First-principles data

| compound | symmetry | system | functional | remark | result |
|---|---|---|---|---|---|
| tetragonal MnIr2Co | P4/mmm | substitutional Fe on the Mn site, 1 in 8 | DFT-r2SCAN | doubtful: the cells may be in different spin or electronic states, so their differences needn't come from the stated change | mean density of states in a window of roughly ±0.4 eV centred on E_F 0.901 states/eV per atom; spin polarization around the Fermi energy 22.23 %; net spin magnetisation per cell 26.38 μ_B |
| 2H-niobium(IV) selenide | - | substitutional Br on the Se site, 1 in 16 | r2SCAN+D3(BJ) | doubtful: the cells may differ in a second way, such as a distortion that only some of them made, so their differences needn't come from the stated change | ΔE_sub -0.82 eV |